{"formula": "GaGeO₃", "sg": "P3̄1m", "xc": "hybrid DFT (HSE06)", "remark": "doubtful", "harmonic average of the effective mass of holes over crystal directions [m_0]": 0.537}